First-principles data

Formula & Symmetry & Case & Method & Remark & Result \\
\hline
NiAs-type scandium monotelluride & - & -2.4% uniaxial deformation along [112̄0] & DFT-PBEsol & - & density of states within about 0.2 eV of the Fermi level 0.821 states/eV per atom; mean Fermi velocity 3.154 10⁵ m/s; uniaxial stress, positive in tension -1.706 GPa \\
HfFeAl₅ & No. 123 & under an applied pressure of 10 GPa & DFT-r2SCAN & - & density of states within about 0.2 eV of the Fermi level 0.346 states/eV per atom \\
Pd₃Ag₂ & No. 123 & under biaxial strain of -1% in the (001) plane & DFT-PBEsol & - & density of states within about 0.2 eV of the Fermi level 0.808 states/eV per atom; energy relative to the unstrained cell 1.280 meV/atom; mean in-plane stress, positive in tension -1.633 GPa \\
TeO₂Br₂ & No. 123 & - & mBEEF & - & density of states within about 0.2 eV of the Fermi level 0.591 states/eV per atom \\
Mn₂HgS₂Te & No. 119 & - & DFT (LDA) & not the ground state & density of states within about 0.2 eV of the Fermi level 0.574 states/eV per atom; spin polarisation near the Fermi level -46.71 %; largest spin moment on one atom 3.979 μB \\
BaIrRh₂In₄ & No. 166 & under biaxial strain of +1.5% in the (112̄0) plane & r2SCAN+SOC & - & density of states within about 0.2 eV of the Fermi level 0.529 states/eV per atom \\
Sc₃Cu₄ & No. 139 & - & DFT-PBEsol & - & density of states within about 0.2 eV of the Fermi level 0.730 states/eV per atom; spin polarisation near the Fermi level 35.31 %; shear modulus (Hill average) 39.62 GPa; Young's modulus (Hill average) 104.0 GPa; elastic constant C11 126.0 GPa; elastic constant C12 86.61 GPa \\
Nb₂MoNi & No. 123 & - & DFT-r2SCAN & - & density of states within about 0.2 eV of the Fermi level 0.928 states/eV per atom; mean Fermi velocity 3.299 10⁵ m/s; shear modulus (Hill average) 60.10 GPa; Young's modulus (Hill average) 164.5 GPa; elastic constant C11 340.4 GPa; elastic constant C12 169.0 GPa \\
Ba₂Pd₃O₅ & No. 65 & under an applied pressure of 10 GPa & OFR2 & - & density of states within about 0.2 eV of the Fermi level 0.568 states/eV per atom \\
TiCo₂IrSi₅ & No. 156 & under biaxial strain of -1% in the (0001) plane & rSCAN & - & density of states within about 0.2 eV of the Fermi level 0.511 states/eV per atom \\
Ti₂V₂C₃ & No. 160 & under an applied pressure of 3 GPa & DFT-r2SCAN & doubtful: the average over energy may be far from the value at the Fermi level itself, and can even change the other way & density of states within about 0.2 eV of the Fermi level 0.422 states/eV per atom \\
La3Ni2Ge2 & Immm & - & vdW-DF-cx & - & density of states within about 0.2 eV of the Fermi level 0.891 states/eV per atom \\
Zr2Ag2Mg3Sn & Fmmm & on the lattice of Zr2Ag2In3Sn & r2SCAN+SOC & - & density of states within about 0.2 eV of the Fermi level 0.610 states/eV per atom \\
anti-ThCr2Si2-type Dy₂BiO₂ & - & under an applied pressure of 10 GPa & DFT-PBEsol & - & density of states within about 0.2 eV of the Fermi level 2.692 states/eV per atom; spin polarisation near the Fermi level -95.52 %; largest spin moment on one atom 4.769 μB \\
MgCd₂SeTe₂ & No. 71 & - & DFT (LDA) & - & density of states within about 0.2 eV of the Fermi level 0.313 states/eV per atom \\
CaLaAg & No. 107 & - & rMS-RPBEl & - & density of states within about 0.2 eV of the Fermi level 1.274 states/eV per atom; mean Fermi velocity 2.738 10⁵ m/s \\
CaPt2Au4 & I4/mmm & - & WC & - & density of states within about 0.2 eV of the Fermi level 0.415 states/eV per atom \\
rock-salt zinc telluride & - & - & DFT-HSE06 & - & density of states within about 0.2 eV of the Fermi level 0.358 states/eV per atom; mean Fermi velocity 6.825 10⁵ m/s \\
VAg₃ & No. 221 & - & WC & - & density of states within about 0.2 eV of the Fermi level 0.713 states/eV per atom; mean Fermi velocity 3.569 10⁵ m/s; spin polarisation near the Fermi level 33.80 %; largest spin moment on one atom 2.610 μB; shear modulus (Hill average) 31.50 GPa; Young's modulus (Hill average) 86.34 GPa \\
ordered Sn₀.₂₅Ge₀.₇₅ & No. 115 & - & DFT-PBEsol & - & density of states within about 0.2 eV of the Fermi level 0.059 states/eV per atom \\
La₅Ag₄Sn & No. 123 & strained +3.38% in shear between [110] and [001] & r2SCAN+SOC & - & density of states within about 0.2 eV of the Fermi level 0.892 states/eV per atom \\
Y₂W & No. 139 & under an applied pressure of 4 GPa & DFT-HSE06 & - & density of states within about 0.2 eV of the Fermi level 1.235 states/eV per atom; mean Fermi velocity 3.784 10⁵ m/s \\
TiIr₂Ga & No. 139 & -3% uniaxial deformation along [001] & DFT-r2SCAN & - & density of states within about 0.2 eV of the Fermi level 0.236 states/eV per atom; mean Fermi velocity 7.151 10⁵ m/s; energy relative to the unstrained cell 10.62 meV/atom; uniaxial stress, positive in tension -8.094 GPa \\
Ti₄MnCu & No. 123 & - & DFT-PBEsol & - & density of states within about 0.2 eV of the Fermi level 1.347 states/eV per atom \\
WAs₂ (tungsten diarsenide) & No. 36 & -1.5% uniaxial deformation along [001] & DFT (LDA) & - & density of states within about 0.2 eV of the Fermi level 0.220 states/eV per atom \\
rock-salt TaC & Fm-3m & - & HSE12 & - & density of states within about 0.2 eV of the Fermi level 0.236 states/eV per atom; mean Fermi velocity 12.70 10⁵ m/s \\
Hf₆CoGa₂ & No. 189 & under an applied pressure of 8 GPa & DFT-PBEsol & - & density of states within about 0.2 eV of the Fermi level 1.038 states/eV per atom \\
LaCoIr & No. 74 & under an applied pressure of 5 GPa & DFT-r2SCAN & - & density of states within about 0.2 eV of the Fermi level 0.867 states/eV per atom \\
Nb5Se4 & I4/m & +1.5% uniaxial strain along [100] & DFT-HSE06 & - & density of states within about 0.2 eV of the Fermi level 0.389 states/eV per atom \\
ZrW₂NbC₄ & No. 12 & under biaxial strain of +0.8% in the (001) plane & mBEEF & - & density of states within about 0.2 eV of the Fermi level 0.258 states/eV per atom \\
Ta₄IrZn₃ & No. 47 & at the lattice parameters of Hf₄IrZn₃ & optB88-vdW & - & density of states within about 0.2 eV of the Fermi level 1.013 states/eV per atom \\
Sr₄Hg₅La & No. 123 & - & optB88-vdW & - & density of states within about 0.2 eV of the Fermi level 0.709 states/eV per atom \\